First-principles data

Calculations on an N vacancy near the interface of SiO₂ on Si₃N₄ (at a depth of 3.6 Å in amorphous Si₃N₄ from interface 2, 3-fold coordinated by Si) with HSE06 (remark: one site in one model; shallow levels aren't counted) yield a q(EF = E_VBM), a-Si₃N₄ of 1 e and a most stable charge state when EF lies at the CBM of a-Si₃N₄ of -2 e.